Compound	Case	Theory	Eckart tunneling factor at the highest transition state (100 °C)	Eckart tunneling factor at the highest transition state (200 °C)	Eckart tunneling factor at the highest transition state (300 °C)	Eckart tunneling factor at the highest transition state (400 °C)
gas-phase reaction BCl<sub>3</sub> + HN(CH<sub>3</sub>)<sub>2</sub> → BCl<sub>2</sub>N(CH<sub>3</sub>)<sub>2</sub> + HCl	-	ωB97M-V//ωB97X-D3(BJ)	1	1	1	1
the gas-phase reaction NH3 + Si(CH3)(OSiH3)3 → CH4 + Si(NH2)(OSiH3)3	second reactant: a molecular model of a methyl; surface modeled: a low-k organosilicate	ωB97M-V//ωB97X-D3(BJ)	4	2.2	1.6	1.4